DFT results

- half-Heusler MgPdSb [F-43m]: GGA-PBE density 6.54 g/cm³, signed distance to the hull of all other phases (positive above) -111 meV/atom, crystal binding energy relative to isolated atoms 3.25 eV atom⁻¹, total density of states (TDOS) at E_F 0.43 per eV per atom
- TiIr3B [Pm-3m]: r²SCAN density 15.54 g/cm³, signed distance to the hull of all other phases (positive above) 321 meV/atom, crystal binding energy relative to isolated atoms 6.85 eV atom⁻¹, total density of states (TDOS) at E_F 0.68 per eV per atom
- LiCrHf2N4 [I-4m2]: r²SCAN density 9.36 g/cm³, signed distance to the hull of all other phases (positive above) 98 meV/atom, crystal binding energy relative to isolated atoms 6.07 eV atom⁻¹
- monoclinic (HF)4(ClF) [Cm]: r²SCAN+D4 density 1.39 g/cm³
- orthorhombic ScCoH4 [Cmcm]: r²SCAN density 4.19 g/cm³, crystal binding energy relative to isolated atoms 3.44 eV atom⁻¹, total density of states (TDOS) at E_F 0.047 per eV per atom
- trigonal Ho5Mg3P5S2 [P3m1]: GGA-PBEsol density 5.88 g/cm³, total density of states (TDOS) at E_F 0.19 per eV per atom
- orthorhombic LiAgI2 [Pmc21]: r²SCAN+rVV10 density 4.61 g/cm³, signed distance to the hull of all other phases (positive above) 14 meV/atom, crystal binding energy relative to isolated atoms 2.73 eV atom⁻¹
- tetragonal Li2HgCl4 [I-42m]: r²SCAN+rVV10 density 3.57 g/cm³, signed distance to the hull of all other phases (positive above) 55 meV/atom, crystal binding energy relative to isolated atoms 2.84 eV atom⁻¹
- hexagonal NbCoP2 [P63/mmc]: r²SCAN density 6.43 g/cm³, signed distance to the hull of all other phases (positive above) 26 meV/atom, crystal binding energy relative to isolated atoms 5.26 eV atom⁻¹, total density of states (TDOS) at E_F 0.41 per eV per atom
- chalcopyrite MgSiAs2 [I-42d]: r²SCAN density 3.59 g/cm³
- hexagonal Mg6Ga2Sn [P-62m]: r²SCAN density 3.44 g/cm³, crystal binding energy relative to isolated atoms 2.24 eV atom⁻¹, total density of states (TDOS) at E_F 0.35 per eV per atom
- orthorhombic Sr2CdAs2 [Cmc21]: r²SCAN+rVV10 density 5.10 g/cm³, signed distance to the hull of all other phases (positive above) -73 meV/atom, crystal binding energy relative to isolated atoms 3.42 eV atom⁻¹
- orthorhombic bismuth metasilicate [Cmc21]: r²SCAN density 7.82 g/cm³, signed distance to the hull of all other phases (positive above) 11 meV/atom, crystal binding energy relative to isolated atoms 4.91 eV atom⁻¹
- tetragonal RaPd2P2 [P4/mmm]: r²SCAN density 7.60 g/cm³, signed distance to the hull of all other phases (positive above) -7 meV/atom, crystal binding energy relative to isolated atoms 4.13 eV atom⁻¹, total density of states (TDOS) at E_F 0.21 per eV per atom
- CsTlSb2O4 [P-1]: r²SCAN+rVV10 density 6.15 g/cm³, crystal binding energy relative to isolated atoms 3.93 eV atom⁻¹
- orthorhombic CsLi2As [Pmmn]: r²SCAN+rVV10 density 3.49 g/cm³, signed distance to the hull of all other phases (positive above) -11 meV/atom, crystal binding energy relative to isolated atoms 2.49 eV atom⁻¹
- RbScW2O8 [P-3m1]: r²SCAN density 4.68 g/cm³, signed distance to the hull of all other phases (positive above) 6 meV/atom, crystal binding energy relative to isolated atoms 6.31 eV atom⁻¹
- Ga3Ge3Mo2Te7 [P312]: r²SCAN+rVV10 density 6.00 g/cm³, signed distance to the hull of all other phases (positive above) 20 meV/atom, crystal binding energy relative to isolated atoms 3.66 eV atom⁻¹
- tetragonal CePtN [P4/nmm]: r²SCAN density 10.60 g/cm³, crystal binding energy relative to isolated atoms 6.03 eV atom⁻¹, total density of states (TDOS) at E_F 0.267 per eV per atom
- tetragonal La5LuIn2 [I4/mmm]: r²SCAN density 7.19 g/cm³, signed distance to the hull of all other phases (positive above) 33 meV/atom, crystal binding energy relative to isolated atoms 3.95 eV atom⁻¹, total density of states (TDOS) at E_F 1.07 per eV per atom
- tetragonal SrRhGe3 [I4mm]: r²SCAN density 6.75 g/cm³, signed distance to the hull of all other phases (positive above) -7 meV/atom, crystal binding energy relative to isolated atoms 4.38 eV atom⁻¹, total density of states (TDOS) at E_F 0.33 per eV per atom
- Zr6RhTe2 [P-62m]: r²SCAN density 7.69 g/cm³, signed distance to the hull of all other phases (positive above) -38 meV/atom, crystal binding energy relative to isolated atoms 5.64 eV atom⁻¹, total density of states (TDOS) at E_F 0.60 per eV per atom
- monoclinic Pb(SCN)Cl [C2/m]: r²SCAN density 4.50 g/cm³, crystal binding energy relative to isolated atoms 4.25 eV atom⁻¹
- orthorhombic BaAl [Cmcm]: GGA-PBEsol density 3.82 g/cm³, total density of states (TDOS) at E_F 1.43 per eV per atom [experiment: BaAl (phase not stated): density = 3.924 g/cm³ (X-ray density)]
- hexagonal Ca2AuPBr2 [P63/mmc]: r²SCAN density 4.71 g/cm³, signed distance to the hull of all other phases (positive above) 18 meV/atom, crystal binding energy relative to isolated atoms 3.92 eV atom⁻¹, total density of states (TDOS) at E_F 0.01 per eV per atom
- Cs2LiGaF6 [P-3m1]: r²SCAN density 4.47 g/cm³, signed distance to the hull of all other phases (positive above) -5 meV/atom, crystal binding energy relative to isolated atoms 4.19 eV atom⁻¹
- cubic zinc sulfide: r²SCAN density 4.13 g/cm³, signed distance to the hull of all other phases (positive above) -599 meV/atom, crystal binding energy relative to isolated atoms 3.19 eV atom⁻¹ [experiment: density = 4 g/cm³ (sphalerite, specific gravity), cohesive energy = 3.17 eV per atom (β, 298 K)]
- cubic Li3CrO3F [Pm-3m]: r²SCAN+U density 3.85 g/cm³, signed distance to the hull of all other phases (positive above) 138 meV/atom, total density of states (TDOS) at E_F 0.38 per eV per atom
- KPbF3 [R3c]: r²SCAN density 5.24 g/cm³, signed distance to the hull of all other phases (positive above) 7 meV/atom, crystal binding energy relative to isolated atoms 3.96 eV atom⁻¹
- 2H-tungsten sulfoselenide: rev-vdW-DF2 density 8.49 g/cm³, signed distance to the hull of all other phases (positive above) 6 meV/atom
- thiospinel CuZr2S4: r²SCAN density 4.42 g/cm³, signed distance to the hull of all other phases (positive above) -1 meV/atom, crystal binding energy relative to isolated atoms 5.42 eV atom⁻¹, total density of states (TDOS) at E_F 0.40 per eV per atom
- Na2B2Se7 [C2/c]: r²SCAN+rVV10 density 4.03 g/cm³, signed distance to the hull of all other phases (positive above) -17 meV/atom, crystal binding energy relative to isolated atoms 3.57 eV atom⁻¹